Simulation summary

Formula	Symmetry	Case	Theory	Volume [Å³/atom]
Cd6Rh2Pt	P-3m1	-	mBEEF	17.8
Pd3Cu2In2	R-3m	-1% biaxial strain in the (0001) plane	SevenNet-0 (machine-learned potential)	16.2
Ba₂IrPtO₆	P3̄m1, no. 164	-	MACE-MPA-0 (machine-learned potential)	15.7
PbCrF6	R-3m	-	PBEsol	12.7